DFT results

LAK on r²SCAN geometries run on InGaZnO4 in a low-density amorphous state at 5.24 g/cm³, hydroxyl's H at interstitial H (charge -1; with two electrons trapped on metals) (remark: such values missed their lab check, which had only other elements; a learned potential made the glass; some sites may ionize in a larger cell; some sites aren't minima in HSE06; most sites include a lasting rearrangement of the glass; most sites are probably less stable than at charge +1) finished: mean abs(C_Q) for ²H over 32 sites = 0.263 MHz, ²H C_Q magnitude (min. of 32 sites) = 0.165 MHz, maximum magnitude of the ²H quadrupolar coupling constant C_Q over 32 sites = 0.318 MHz, standard deviation (1σ) of the magnitude of the ²H quadrupolar coupling constant C_Q over 32 sites = 0.042 MHz, mean magnitude of the ²H quadrupolar coupling constant C_Q over the 3 sites whose O is bonded to 1 Ga and 1 Zn = 0.269 MHz, mean magnitude of the ²H quadrupolar coupling constant C_Q over the 6 sites whose O is bonded to 2 In and 1 Zn = 0.290 MHz